formula	space group	case	method	result
Co6HfZr2Si6	C2/m	-1.6% biaxial strain in the (001) plane	CHGNet 0.3.0 (machine-learned potential)	cell volume per atom 13.3 Å^3/atom
CoNiAu2Sn4	P2/m, monoclinic	+1% biaxial strain in the (100) plane	r²SCAN	computed band gap 0.00 eV
Cu2ZnHfO4	P-3m1	-	GGA-PBE	cell volume per atom 13.1 Å^3/atom
TiCd	Pm-3m, cubic	-	MACE-MPA-0 (machine-learned potential)	total-energy difference E − E_P4/nmm 155.0 meV/atom
Au7Zn	P2/m, monoclinic	+0.75% uniaxial strain along [010]	MACE-MPA-0 (machine-learned potential)	cell volume per atom 17.8 Å^3/atom
orthorhombic MgGeN2	-	+0.75% uniaxial strain along [001]	GGA-PBEsol	cell volume per atom 11.8 Å^3/atom
CuInCl4	C2/m	-	PBE+D3(BJ)	computed band gap 0.52 eV
LaMn2O4	C2/c, monoclinic	-	r²SCAN	computed gap between occupied and unoccupied bands at the sampled k-points (may overestimate the band gap, reported as 0 below 0.1 eV) 0.59 eV